| formula | symmetry | system | theory | remark | surface energy [J/m²] |
|---|---|---|---|---|---|
| Au2Ag3 | C2/m | (001) face, film thickness 13.6 Å | PBEsol | - | 1.2 |
| Sr2Pd | I4/mcm | (100) surface, 14.9 Å film | HSE06 | doubtful: it includes the strain energy of another functional's geometry | 0.3 |
| Ni4AgAl5 | P4/mmm | (110) face, film thickness 4.1 Å | BEEF-vdW | doubtful: it includes the strain energy of another functional's geometry | 1.5 |
| LaPd2GeSb | P4/nmm | (110) face, film thickness 4.5 Å | HSE06 | doubtful: it includes the strain energy of another functional's geometry | 1.0 |
| V5RhPt4 | P4/mmm | (110) surface, 3.8 Å film | PBEsol | - | 2.8 |
| Hf3NbAl2 | P-3m1 | (11-20) surface, 9.5 Å film | PET-MAD-S 1.6 (machine-learned potential) | - | 2.0 |
| CoAs2O6 | P-31m | (11-20) face, film thickness 4.8 Å | PBEsol | not the ground state | 1.1 |
| HfTi3C2N2 | P4mm | (110) surface, 8.7 Å film | r2SCAN+SOC | doubtful: it includes the strain energy of another functional's geometry | 1.4 |
| Sc2Ir6B | Fm-3m | (111) face, film thickness 9.2 Å | PET-OMAD-S (machine-learned potential) | - | 2.4 |
| MgZn2N2 | P-3m1 | (11-20) face, film thickness 8.3 Å | r2SCAN+D3(BJ) | - | 2.2 |
| Mg3Ga | Pm-3m | (311) face, film thickness 11.7 Å | HSE06 | doubtful: it includes the strain energy of another functional's geometry | 0.7 |
| BaScSi | P4/nmm | (100) face, film thickness 7.2 Å | r2SCAN | - | 0.9 |
| Hf2ZrC2N | P-3m1 | (11-20) surface, 4.9 Å film | PET-MAD-S 1.6 (machine-learned potential) | - | 3.7 |
| TaCo4Ga3 | I4/mmm | (100) surface, 4.1 Å film | HSE06 | doubtful: it includes the strain energy of another functional's geometry | 1.6 |
| Ta3Si | I-4 | (110) face, film thickness 14.4 Å | LDA | doubtful: it includes the strain energy of another functional's geometry | 2.6 |
| PtPd6Au2 | C2/m | (001) surface, 15.8 Å film | EAM (force field) | - | 1.5 |
| SrPtGe | P213 | (001) face, film thickness 6.6 Å | r2SCAN | - | 1.0 |
| YZn4Ga2 | Cmmm | (110) face, film thickness 7.7 Å | LDA | doubtful: it includes the strain energy of another functional's geometry | 1.6 |
| SmScSi | I4/mmm | (100) face, film thickness 4.2 Å | r2SCAN | - | 1.0 |
| Na2AgCl3 | Immm | (100) face, film thickness 7.9 Å | r2SCAN | - | 0.4 |
| ZrNiAuAl | P-3m1 | (10-10) face, film thickness 11.0 Å | r2SCAN+SOC | doubtful: it includes the strain energy of another functional's geometry | 2.2 |
| Ru4NiSi5 | C2/m | (100) face, film thickness 11.7 Å | PBEsol | - | 1.8 |
| SrCuSeF | P4/nmm | (100) face, film thickness 8.0 Å | N12-SX | doubtful: it includes the strain energy of another functional's geometry | 0.5 |
| CdIn4As4Se | R3m | (11-20) face, film thickness 4.3 Å | PBEsol | - | 0.4 |